DFT results

r²SCAN predicts that V_Ir (q = 0) (5-fold site) in LaIr2GeP (P4/nmm, no. 129) (cell size N_atoms = 30) has an average outward displacement of the defect's nearest neighbors of -0.012 Å and a largest host-atom relaxation distance of 0.151 Å.

rev-vdW-DF2 gives Cl_Te in Mo2Se3Te (P-6m2, no. 187) (1 in every 6 substituted) (remark: doubtful) a M_tot per cell of 0.202 μB and a maximum spin magnetic moment on a single atom of 0.040 μB.

r²SCAN predicts that the Hf3Si (111) surface (Pm-3m, no. 221) (film 7.3 angstroms in thickness) has a density of electronic states g(E) within roughly 0.2 eV on either side of the Fermi level of 1.135 states/eV per atom.

HSE predicts that the AuGaS2 (11-20) surface (R-3m, no. 166) (film 7.2 angstroms in thickness) has a theoretical VBM–CBM gap of 3.07 eV.

optB88-vdW gives YbPdIr (Imma, no. 74) a density of electronic states g(E) within roughly 0.4 eV on either side of the Fermi level of 0.566 states/eV per atom.

r²SCAN gives AuCu4MgZn3 (Fmm2, no. 42) a theoretical VBM–CBM gap of 0.00 eV.

GGA-PBEsol gives Au2Cu13 (P-1, no. 2) a cell volume per atom of 12.2 Å3/atom.

BEEF-vdW predicts that a (001) slab of TiPtAu (≈8-Å-thick layer with the outermost Au substituted by Zn, indices in the ordered crystal's lattice basis) has a density of electronic states g(E) within roughly 0.2 eV on either side of the Fermi level of 0.702 states/eV per atom.

GGA-PBEsol predicts that Hf_Ti (q = 0) in Hf3Ti3Ge2Si (P31m, no. 157) (27-atom cell, chemical potentials of the pure elements) has an E_form of 0.40 eV.

WC gives a (110) film of MgScAu2 (about 9 Å thick) a theoretical VBM–CBM gap of 0.00 eV.

r²SCAN+rVV10+SOC gives V_Pb (q = 0) in HgPb2Br4 (C2/m, no. 12) (35-atom cell, chemical potentials of the pure elements) (remark: doubtful: it includes the strain energy of another functional's geometry) an E_form of 1.32 eV.

mBEEF predicts that the CoPtZn2 (110) surface (Fm-3m, no. 225) (film 10.4 angstroms in thickness) has a density of electronic states g(E) within roughly 0.2 eV on either side of the Fermi level of 0.406 states/eV per atom, a spin polarization near E_F of -25.03 % and a maximum spin magnetic moment on a single atom of 1.853 μB.

HISS gives the SrIr4Ga2Ge4 (001) surface (I-42m, no. 121) (film 4.5 angstroms in thickness) (remark: doubtful: it includes the strain energy of another functional's geometry) a surface energy γ of 1.87 J m⁻².

rVV10 gives a sheet of Ta2CrSe6 (C2/m) (2 layers) a cleavage energy of 0.43 J m⁻².

HSE predicts that La2IrPt3Ga4 (C222, no. 21) has a density of electronic states g(E) within roughly 0.4 eV on either side of the Fermi level of 0.459 states/eV per atom.

GGA-PBEsol gives S substituting for N in Ta2CN (Cmc21) (1 in 8) a density of electronic states g(E) within roughly 0.4 eV on either side of the Fermi level of 0.480 states/eV per atom.